formula & symmetry & system & theory & remark & mean Fermi velocity [×10⁵ m/s] \\
\hline
EuGe2-type barium disilicide & - & r2SCAN-relaxed structure & LAK & - & 6.53 \\
Zr3AlN & Cmcm, orthorhombic & r2SCAN-optimized geometry with lattice parameters a < c < b & GGA-PBEsol & - & 4.07 \\
LaMo6S8 & R-3 & r2SCAN structure & LAK & - & 1.57 \\
SrPdGa3 & Cmcm, orthorhombic & r2SCAN-relaxed structure, c < a < b & GGA-PBEsol & - & 6.83 \\
PdTeI & P42/mmc, tetragonal & r2SCAN-relaxed structure & LAK & without dispersion, so weakly bound layers or chains may lie too far apart & 9.03 \\
PbTa3S6 & P63/mcm & r2SCAN structure & GGA-PBEsol & - & 3.98 \\
BaCuP & P63/mmc & r2SCAN structure & LAK & - & 3.75 \\
ZrCuSi & Pnma, orthorhombic & crystal structure from r2SCAN, cell edges b, a, c in order of increasing length & LAK & - & 4.03 \\